First-principles data

LAK on r²SCAN geometries gives an O atom (bonded to 3 In and 1 Zn at 1.95 to 2.25 Å) in amorphous phase of In-Ga-Zn-O with 4:2:3 cation stoichiometry (pristine structure from quench run 5) (remark: such values missed their lab check; a learned potential made the glass; the sign means little, as η is near 1) a quadrupole coupling C_Q of ¹⁷O of -1.46 MHz.

GGA-PBEsol gives Pca2₁ Hf0.5Zr0.5O2 with 6.25% Ba on cation sites, compensated by vacancies on 3.12% of O sites (Hf15Zr15Ba2O62 SQS (one configuration), (111) film, in-plane strain +2% biaxial, single domain, long axis labelled 1, polarization axis labelled 3 with its sense taken from the fluorite parent) (remark: not checked against measurements; the polar phase is strongly distorted) an elastic constant C44 of 70 GPa, an elastic constant C55 of 41 GPa and an elastic constant C66 of 55 GPa.

HSE predicts that Sb_Ge in orthorhombic GeSe (remark: this method missed its lab check) has a transition level above valence band (+1/-1) of 1.10 eV and a transition level below conduction band (+1/-1) of 0.27 eV.

r²SCAN with semicore states gives an O atom (bonded to 2 In, 1 Ga and 1 Zn at 1.92 to 2.37 Å) in amorphous InGaZnO4 (cooled at 270 K/ps) (defect-free, quenched sample 8) (remark: such values missed their lab check; a learned potential made the glass; the sign means little, as η is near 1) a quadrupole coupling C_Q of ¹⁷O of -2.38 MHz.

rev-vdW-DF2 predicts that interstitial N in the Mo(110) subsurface (6 N* per cell, areal density 10.7 nm⁻², weakest-binding one moved to its minimum-energy site 2.15–4.3 Å under the surface, other N* staying adsorbed) (remark: a whole plane shifted sideways, so it may depend on the slab's size) has a largest displacement of a host atom (in the cell, from all its N atoms together) of 0.92 Å and a strain energy of the host lattice (in the cell, from all its N atoms together) of 4.15 eV.

ωB97M(2)//PBE0-D3(BJ) gives the gas-phase reaction RuCpEt(CO)2 + H2O → RuEt(OH)(CO)2 + CpH (remark: not checked against measurements) a reaction enthalpy at 298 K of 210.2 kJ/mol.

harmonic transition-state theory on rev-vdW-DF2 predicts that the surface reaction C2H4_ads → CH2CH_ads + H_ads on single-crystal Rh(211) (remark: this method missed its lab check on barriers) has a log10 of the forward rate constant in s⁻¹ (200 °C) of 9.3, a log10 of the forward rate constant in s⁻¹ (300 °C) of 9.9, a log10 of the forward rate constant in s⁻¹ (400 °C) of 10.3, a log10 of the backward rate constant in s⁻¹ (300 °C, per site at unit coverages) of 8.9 and a log10 of the reaction probability per collision from the gas (300 °C) of 0.0.

GGA-PBEsol gives the band of the wag of PH2 bonded to Si (one mode per cell) at the reacting site after the step PH3(g) → PH2* + H* (at an adatom and the nearest rest atom (bare Si and bare Si)) on clean Si(111)-2×2 with adatoms (1.5 nm² cell) (remark: not checked against measurements; the product may have lower forms; rough, from few k-points) an infrared intensity (per cell, summed over both in-plane directions) of 25 km/mol.

rev-vdW-DF2//r²SCAN+rVV10 gives the reaction O-H* + Ru(acac)2(CO)2 → O-Ru(acac)(CO)2* + Hacac (Ru(acac)2(CO)2 = bis(acetylacetonato)dicarbonylruthenium) at a full inhibitor layer of (dimethylamino)trimethylsilane (bound by SiMe3(NMe2) + H* → SiC3H9* + C2H7N; 2.8 per nm²) on amorphous SiO2 with 4.1 OH per nm² (1.45 nm² cell) (remark: not checked against measurements; from a constrained structure, not a true saddle; one patch of a glass that a learned potential made; the slab has a lower form) a transition-state energy (relative to the separated reactants) of 3.52 eV, an activation barrier (from the adsorbed state) of 4.26 eV and a shift of the transition-state energy by the inhibitor (inhibited less uninhibited surface, each at its best site) of 3.65 eV.

r²SCAN molecular dynamics predicts that one impact of a neutral 35 eV Ar atom on fluorinated (-111) facet of m-HfO2 carrying 18.3 F per nm² (incident along the normal, aimed at a point 0.1 Å from the highest Hf atom, on a line that passes 0.54 Å from F 1.8 Å above the top and 0.10 Å from Hf at the top, slab at 0 K, depths below the host's highest atom, negative above it) (remark: one trajectory, not a mean) has a distance from the projectile to its nearest atom (at 1 fs) of 3.22 Å, a distance from the projectile to its nearest atom (at 6 fs) of 2.58 Å, a distance from the projectile to its nearest atom (at 11 fs) of 1.96 Å, a distance from the projectile to its nearest atom (at 16.5 fs) of 1.51 Å, a distance from the projectile to its nearest atom (at 19.1 fs) of 1.49 Å and a distance from the projectile to its nearest atom (at 24.9 fs) of 1.97 Å.

ωB97M(2)//PBE0-D3(BJ) predicts that the gas-phase reaction SiH2Me2 + HF → SiH2MeF + CH4 (remark: not checked against measurements; the barrier from the reactants' complex may be much higher) has an activation enthalpy at 298 K (one step, from separated reactants) of 148.1 kJ/mol.

transition-state theory on rev-vdW-DF2//r²SCAN+rVV10 (no better than guessing on published processes) gives the initial uptake of (2,4-dimethylpentadienyl)(ethylcyclopentadienyl)ruthenium after the inhibitor butanal (100 Pa; a layer with a one-molecule gap in each cell wherever it stays) on pristine TiN(100) compared to amorphous Si3N4 bearing NH2 (4.3 nm⁻²) and NH (4.3 nm⁻²) (precursor supplied at 10 Pa) (remark: this method missed its lab check on sticking probabilities; first steps on ideal surfaces, not a film's selectivity; one patch of a glass that a learned potential made; the slab has a lower form; this approach missed its lab check on selectivity; uptake on Si3N4 may be too low; uptake on TiN(100) may be too low) a log10 of the uptake rate on TiN(100) over that on Si3N4 (250 °C) of -35.0 and a log10 of the uptake rate on TiN(100) over that on Si3N4 (350 °C) of -30.4.